First-principles data

monoclinic Hf3S6Y [C2/m, monoclinic] / r2SCAN meta-GGA / ΔEf -1.92 eV atom⁻¹
hexagonal InMo3Se3 [P63/m, hexagonal] / r²SCAN+rVV10 / ΔEf -0.50 eV atom⁻¹
orthorhombic B4LiNb [Pmmm, orthorhombic] / r2SCAN meta-GGA / ΔEf -0.48 eV atom⁻¹
hexagonal AlHg5 [P63/mmc, hexagonal] / r2SCAN meta-GGA / ΔEf 0.08 eV atom⁻¹
orthorhombic CuIrLa6 [Amm2, orthorhombic] / r2SCAN meta-GGA / ΔEf -0.27 eV atom⁻¹
hexagonal AgS2Ta [P63/mmc, hexagonal] / r²SCAN+rVV10 / ΔEf -0.90 eV atom⁻¹
monoclinic CoLa2MnO6 [C2/m, monoclinic] / r2SCAN meta-GGA / ΔEf -2.83 eV atom⁻¹
beta-Na3S4Sb / r²SCAN+rVV10 / ΔEf -0.94 eV atom⁻¹
cubic Nb6SnTe [Pm-3, cubic] / r2SCAN meta-GGA / ΔEf -0.28 eV atom⁻¹
tetragonal Li6MoN4 [P42/nmc, tetragonal] / HSE06 hybrid DFT / ΔEf -0.76 eV atom⁻¹
rhombohedral CsRhS2 [R3m, rhombohedral] / DFT (PBE) / ΔEf -0.69 eV atom⁻¹
tetragonal Br4F4SnSr3 [P4mm, tetragonal] / r²SCAN+rVV10 / ΔEf -2.98 eV atom⁻¹